DFT results

[r2SCAN] tetragonal tungsten technetium germanide (W2Tc5Ge2) (I4/mmm): shear elastic modulus = 109 GPa, elastic modulus (E) = 290 GPa
[r2SCAN] TlTe (Fm-3m): shear elastic modulus = 6 GPa, elastic modulus (E) = 17 GPa
[r2SCAN] Mo3C2 (Pmn21): shear elastic modulus = 164 GPa, elastic modulus (E) = 418 GPa
[r2SCAN] Sc2N (R-3m): shear elastic modulus = 56 GPa, elastic modulus (E) = 143 GPa
[r2SCAN] rhombohedral Ge2Mo2N5 (R3m): shear elastic modulus = 79 GPa, elastic modulus (E) = 190 GPa
[PBEsol] Ni4Be4P (R3m): shear elastic modulus = 91 GPa, elastic modulus (E) = 234 GPa
[r²SCAN+U] CuBO2 (R-3m): shear elastic modulus = 78 GPa, elastic modulus (E) = 213 GPa
[r²SCAN+rVV10] trigonal ordered In0.25Ga0.75S (P3m1): shear elastic modulus = 21 GPa, elastic modulus (E) = 53 GPa